Calculations on an ordered monolayer of the phosphonic acid C18H39O3P (R-PO(OH)2 → RPO3H* + H*, R = octadecyl, H* on a surface anion) on bare tetragonal SrTiO3(001), TiO2-ended (2.2 molecules/nm², 2 per cell) with r2SCAN+rVV10 on rev-vdW-DF2 geometries (remark: this kind of calculation missed its lab check; such changes were mostly too negative) yield a coating-induced work function change Δφ from the vacuum level shift under flat-band conditions of -0.57 eV.

With BEEF-vdW on rev-vdW-DF2 geometries, we obtain for an ordered monolayer of the thiol C4H10S (R-SH → RS* + ½ H2, R = butyl) on pristine Re(0001) (3.81 molecules/nm², 1 per cell) (remark: this kind of calculation missed its lab check; such changes were mostly too negative) a work function shift ΔΦ on coating of -1.98 eV.

With BEEF-vdW on rev-vdW-DF2 geometries, we obtain for an ordered monolayer of the thiol C11H22S (R-SH → RS* + ½ H2, R = undec-10-enyl) on pristine Ni(111) (3.85 molecules/nm², 1 per cell) (remark: this kind of calculation missed its lab check; such changes were mostly too negative) a work function shift ΔΦ on coating of -0.93 eV.

With optB88-vdW on rev-vdW-DF2 geometries, we obtain for an ordered monolayer of the carboxylic acid C5H10O2 (R-COOH → RCOO* + H*, R = butyl, H* on a surface anion) on adsorbate-free hexagonal-phase La<sub>2</sub>O<sub>3</sub>(0001) (2.99 molecules/nm², 2 per cell) (remark: this kind of calculation missed its lab check; such changes were mostly too negative; includes a rearrangement of the surface) a coating-induced work function change Δφ from the vacuum level shift under flat-band conditions of -0.91 eV.

With r2SCAN+rVV10 on rev-vdW-DF2 geometries, we obtain for an ordered monolayer of the alcohol C4H10O (R-OH → RO* + H*, R = butyl, H* on a surface anion) on adsorbate-free AlN(10-10) (3.24 molecules/nm², 1 per cell) (remark: this kind of calculation missed its lab check; such changes were mostly too negative) a coating-induced work function change Δφ from the vacuum level shift under flat-band conditions of -0.30 eV.

Calculations on an ordered monolayer of the carboxylic acid C9H18O2 (R-COOH → RCOO* + ½ H2, R = octyl) on pristine Cu(110) (3.72 molecules/nm², 1 per cell) with r2SCAN+rVV10 on rev-vdW-DF2 geometries (remark: this kind of calculation missed its lab check; such changes were mostly too negative; a thicker slab binds a little more weakly) yield a work function shift ΔΦ on coating of -0.27 eV.

Calculations on an ordered monolayer of the phosphonic acid C12H27O3P (R-PO(OH)2 → RPO3H* + H*, R = dodecyl, H* on a surface anion) on bare RuO2(110) (2.55 molecules per nm², 1 per cell) with rev-vdW-DF2 (remark: this kind of calculation missed its lab check; r2SCAN+rVV10's magnetism here may be an artefact; such changes were mostly too negative; without spin, though the layer may be magnetic) yield a work function shift ΔΦ on coating of -0.99 eV.

Calculations on an ordered monolayer of the sulfonic acid C10H5F17O3S (R-SO3H → RSO3* + H*, R = 1H,1H,2H,2H-perfluorodecyl, H* on a surface anion) on pristine (110) surface of rutile SnO<sub>2</sub> (3.11 molecules/nm², 2 per cell) with BEEF-vdW on rev-vdW-DF2 geometries (remark: this kind of calculation missed its lab check; sensitive to the slab's thickness; such changes were mostly too negative) yield a coating-induced work function change Δφ from the vacuum level shift under flat-band conditions of 0.18 eV.